Q: What does r²SCAN give for AgSr$_{2}$SbO$_{6}$ in #87?
A: The formation energy from the elements is -1.91 eV/atom.

Task: estimate the MGGAC result for a (100) surface slab of HfNbAg intermetallic (about 8 Å thick, with Au for the outermost Ag).
Answer: density of states within about 0.2 eV of the Fermi energy 0.756 states/eV per atom